BaSrMgGa in F-43m, No. 216 was studied in r2SCAN meta-GGA, where its average QTAIM atomic volume of Ba equals 32.1 Å³, its average QTAIM atomic volume of Sr equals 24.0 Å³, its average QTAIM atomic volume of Mg equals 37.0 Å³ and its average QTAIM atomic volume of Ga equals 46.0 Å³.
WCrMn2Fe2Al2 in P-4m2 was studied in r2SCAN meta-GGA, where its principal component of the electric field gradient at the tungsten site equals -0.31 ×10²¹ V/m², its asymmetry parameter of the electric field gradient at W equals 0.00, its principal component of the electric field gradient at the chromium site equals 2.03 ×10²¹ V/m², its asymmetry parameter of the electric field gradient at Cr equals 0.00, its Cr quadrupolar coupling magnitude equals 7.37 MHz and its highest Cr NQR frequency equals 3.68 MHz.
Within r2SCAN meta-GGA, ZrIr2Pd in P4/mmm, No. 123 is found to have an electronic density of states at the Fermi level N(EF) of 0.61 per eV per atom.
C8H16N4S2 in P-1, No. 2 was studied in r2SCAN+rVV10, where its E_above_hull equals 175 meV per atom, its cohesion energy equals 4.25 eV atom⁻¹ and its D_calc equals 1.42 g/cm³.
Within r2SCAN meta-GGA, Rb4Au7Sn2 in R-3m, No. 166 is found to have a calculated bandgap of 0.00 eV.
V2PdN in Pmmn, No. 59 was studied in r2SCAN meta-GGA, where its 11 component of the elastic stiffness tensor in Voigt notation equals 362 GPa, its 12 component of the elastic stiffness tensor in Voigt notation equals 129 GPa, its 13 component of the elastic stiffness tensor in Voigt notation equals 103 GPa, its 22 component of the elastic stiffness tensor in Voigt notation equals 428 GPa, its 23 component of the elastic stiffness tensor in Voigt notation equals 146 GPa and its 33 component of the elastic stiffness tensor in Voigt notation equals 364 GPa.
La3Mg2Ga9 in Immm, No. 71 was studied in r2SCAN meta-GGA, where its orbital-resolved DOS at EF for La 5d (eV⁻¹ per La atom) equals 0.55, its orbital-resolved DOS at EF for La 4f (eV⁻¹ per La atom) equals 0.075, its orbital-resolved DOS at EF for Ga 4s (eV⁻¹ per Ga atom) equals 0.038 and its orbital-resolved DOS at EF for Ga 4p (eV⁻¹ per Ga atom) equals 0.17.
GdAg6O8Cl in Fm-3m, No. 225 was studied in r2SCAN meta-GGA, where its Ag 4d orbital occupancy per atom equals 9.3, its centre of gravity of the occupied Ag 4d states with respect to the Fermi energy equals -4.14 eV, its Gd 5d orbital occupancy per atom equals 1.1, its centre of gravity of the occupied Gd 5d states with respect to the Fermi energy equals -4.31 eV, its Gd 4f orbital occupancy per atom equals 7.1 and its centre of gravity of the occupied Gd 4f states with respect to the Fermi energy equals -3.47 eV.
Y2Ru2O7 in Fd-3m was studied in r2SCAN meta-GGA, where its mean Bader effective charge QB of Y equals 2.27 e, its mean Bader effective charge QB of Ru equals 1.90 e and its mean Bader effective charge QB of O equals -1.19 e.
Pb3ZrTi2O9 in Pmm2, No. 25 was studied in r2SCAN meta-GGA, where its m*h,b equals 0.43 m_e, its effective mass of holes in the a direction equals 0.53 m_e and its hole effective mass along the c axis equals 1.2 m_e.
KYMo2O8 in Pbcn was studied in r2SCAN meta-GGA, where its average volume per atom equals 15.5 Å³ per atom.
Within r2SCAN meta-GGA, Sr2Pt3AuZn4 in P-4m2, No. 115 is found to have an orbital-resolved DOS at EF for Sr 4d (eV⁻¹ per Sr atom) of 0.36, an orbital-resolved DOS at EF for Pt 5d (eV⁻¹ per Pt atom) of 0.20, an orbital-resolved DOS at EF for Au 5d (eV⁻¹ per Au atom) of 0.073 and an orbital-resolved DOS at EF for Zn 3d (eV⁻¹ per Zn atom) of 0.008.
Na2Cm2Ti3O10 in I4/mmm, No. 139 was studied in r2SCAN meta-GGA, where its bandgap calculated with spin–orbit coupling (SOC) equals 2.15 eV.
Sc2Ni2Ge in Immm, No. 71 was studied in r2SCAN meta-GGA, where its bulk modulus K equals 126 GPa.
MgIrSi in Pnma, No. 62 was studied in r2SCAN meta-GGA, where its plasma frequency equals 4.19 eV, its Fermi velocity vF (rms) equals 5.43 ×10⁵ m/s, its figure of merit ρ0λ equals 16.2 ×10⁻¹⁶ Ω m², its min. plasma freq. equals 3.42 eV, its largest principal plasma frequency equals 5.36 eV and its resistivity × MFP along the best axis equals 10.5 ×10⁻¹⁶ Ω m².
Within r2SCAN meta-GGA, Li7Sr2CuN4 in Imm2 is found to have an average QTAIM atomic volume of Li of 3.5 Å³, an average QTAIM atomic volume of Sr of 20.2 Å³, an average QTAIM atomic volume of Cu of 21.6 Å³ and an average QTAIM atomic volume of N of 26.2 Å³.
La2FeAlO6 in R-3 was studied in r2SCAN+U, where its principal component of the electric field gradient at the aluminum site equals 0.161 ×10²¹ V/m², its asymmetry parameter of the electric field gradient at Al equals 0.01, its Al quadrupolar coupling magnitude equals 0.571 MHz, its highest Al NQR frequency equals 0.171 MHz, its principal component of the electric field gradient at the oxygen site equals 2.57 ×10²¹ V/m² and its asymmetry parameter of the electric field gradient at O equals 0.46.
Within r2SCAN meta-GGA, Hf3TiRh4 in P4/mmm, No. 123 is found to have a plasma frequency of 4.91 eV, a Fermi velocity vF (rms) of 4.13 ×10⁵ m/s, a figure of merit ρ0λ of 8.99 ×10⁻¹⁶ Ω m², a min. plasma freq. of 3.39 eV, a largest principal plasma frequency of 5.52 eV and a resistivity × MFP along the best axis of 7.21 ×10⁻¹⁶ Ω m².
Cs3PmNb2O8 in P-3m1, No. 164 was studied in r2SCAN meta-GGA, where its NN Nb–O separation equals 1.79 angstrom, its NN Pm–O separation equals 2.36 angstrom and its NN Cs–O separation equals 2.84 angstrom.
Within r2SCAN meta-GGA, Sc4IrZn2Ga in R-3m, No. 166 is found to have an interband part of Im ε(ω) at a photon energy of 3 eV of 14 and an interband part of Im ε(ω) at a photon energy of 5 eV of 10.
La2AgGa7 in P-4m2, No. 115 was studied in r2SCAN meta-GGA, where its interband part of Im ε(ω) at a photon energy of 3 eV equals 17 and its interband part of Im ε(ω) at a photon energy of 5 eV equals 7.1.
Sr2Pd4Ga3Al in P-4m2 was studied in r2SCAN meta-GGA, where its CIE L* equals 87, its CIE 1976 a* coordinate equals -3, its CIE b* equals 11 and its C* value in CIELAB color space equals 11.
Within r2SCAN meta-GGA, LaMg5Pd2 in Immm is found to have a 44 component of the elastic stiffness tensor in Voigt notation of 16.0 GPa, a 55 component of the elastic stiffness tensor in Voigt notation of 17.8 GPa and a 66 component of the elastic stiffness tensor in Voigt notation of 38.0 GPa.
antiperovskite Co3AlC was studied in r2SCAN meta-GGA, where its average spin moment per Co atom including induced moments equals 0.96 μ_B.